Computed values

* Ga2Hf5N3 [R-3m]: DFT-r2SCAN vibrational free energy at 50 K 46 meV/atom, vibrational free energy at 100 K 43 meV/atom, vibrational free energy at 200 K 28 meV/atom, vibrational free energy at 298 K 3 meV/atom, vibrational free energy at 600 K -112 meV/atom, vibrational free energy at 1000 K -322 meV/atom